DFT results

Formula; Space group; System; Theory; Result
TiW7 (111); P4/mmm; -; r2SCAN; surface energy 3.81 J m⁻²
RbSc2TaO6; R-3; gap: HSE06, wavelength: 589, thickness: 500; r2SCAN with independent particles and HSE06's gap, at 589 nm; "real part of the refractive index at 589 nm (provided the direct gap exceeds the photon energy) 1.80; Δn at 589 nm (for hν < direct Eg) 0.176"